Computed values

germanium(II) oxide (GeO) [Pmn2₁, no. 31], 2D form, 2 monolayers by r²SCAN+rVV10 → electron affinity 3.22 eV
SnInYBr₆(112̄0) slab [P312, no. 149], 11.1 Å thin film by LDA → electron affinity 3.41 eV
GaInYN₃(001) slab [P2₁, no. 4], 10.6 Å thin film by r²SCAN+SOC → electron affinity 2.17 eV
RhTeBr [P3m1, no. 156], 2D form, layer number N = 1 by HISS (remark: doubtful) → electron affinity 3.80 eV
Mg2HgZnTe4 [P3m1], (11-20) surface, 9.0 Å film by PBEsol → electron affinity 3.81 eV
Pt₂SSe₂Te [P2₁, no. 4], 2D form, 4 monolayers by rVV10 (remark: doubtful) → electron affinity 5.53 eV
HgCd₄S₄Te(010) slab [Cm, no. 8], 4.2 Å thin film by PBEsol → electron affinity 3.80 eV
CsAcSSe [R3m], (11-20) surface, 8.9 Å film by LAK → electron affinity 1.69 eV
Zr₄S₇Se [Cm, no. 8], 2D form, 2 monolayers by rVV10 → electron affinity 5.44 eV
Hf3TiS8 [R-3m], sheet, 3 layers by r²SCAN+D3(BJ) → electron affinity 5.62 eV
Zn₅MgO₆(100) slab [C2/m, no. 12], 12.8 Å thin film by PBEsol → electron affinity 4.13 eV
SnGe₄Se₂Te₃(112̄0) slab [R3m, no. 160], 6.2 Å thin film by HSE06 (remark: doubtful: the cell's symmetry or starting geometry may have kept it from a lower structure) → electron affinity 4.14 eV
Ge₂PtS₂Te₂ [C2/m, no. 12], 2D form, 2 monolayers by HSE06+D3 → electron affinity 4.86 eV
InHgCuTe₃(010) slab [Cm, no. 8], 4.4 Å thin film by HSE06 → electron affinity 3.42 eV
Y₂GeCl₂ [R3̄m, no. 166], 2D form, 3 monolayers by vdW-DF2 → electron affinity 4.47 eV
SrMgBiI [R-3m], sheet, 1 layer by rVV10 → electron affinity 3.77 eV
Al₄InAs₂Sb₃(010) slab [Cm, no. 8], 6.4 Å thin film by r2SCAN → electron affinity 4.81 eV
Pb₃S₂Br₂, (001)-oriented film, thickness ≈ 8 Å, indices referred to the ordered cell by PBEsol → electron affinity 3.85 eV
AlGaS₃ [Cmc2₁, no. 36], 2D form, layer number N = 1 by r²SCAN+D3(BJ) → electron affinity 3.66 eV
MnGe4Se5, (100) film, about 9 Å thick, with Sn for the outermost Ge by PBEsol → electron affinity 3.54 eV
BaCa2P2 [P-3m1], (10-11) surface, 7.2 Å film by r²SCAN+D3(BJ)-ATM+SOC → electron affinity 1.42 eV
In₅N₄P(112̄0) slab [R3m, no. 160], 3.6 Å thin film by r2SCAN → electron affinity 4.03 eV
alpha-uranyl oxide(101̄0) slab [P3̄m1, no. 164], 19.5 Å thin film by r2SCAN → electron affinity 5.73 eV
ZnSnO3 [Pnc2], (010) surface, 11.7 Å film by PBEsol → electron affinity 5.12 eV
CdPb₄S₅(001) slab [I4/m, no. 87], 5.9 Å thin film by PBEsol → electron affinity 3.02 eV
Te₂Se, 2D form by PBEsol (remark: doubtful) → electron affinity 4.90 eV
Sn₂Pb₂S₃Se(110) slab [P4mm, no. 99], 11.7 Å thin film by r2SCAN → electron affinity 3.06 eV
calcium nitride hydride (Ca₂NH) [Fd3̄m, no. 227], (110) slab, 8.8 Å thin film by r²SCAN+D3(BJ) → electron affinity 1.21 eV
Al₃In₂P₄Sb(010) slab [Cm, no. 8], 6.1 Å thin film by HSE06 → electron affinity 4.71 eV
AlAg₂F₅(010) slab [Immm, no. 71], 14.0 Å thin film by SOGGA → electron affinity 5.58 eV
Tl₅F₃Br₂(010) slab [C2/m, no. 12], 8.6 Å thin film by r2SCAN → electron affinity 2.64 eV
diarsenic trioxide (As₂O₃) [P2₁, no. 4], 2D form, 2 monolayers by HSE06+D3 → electron affinity 1.80 eV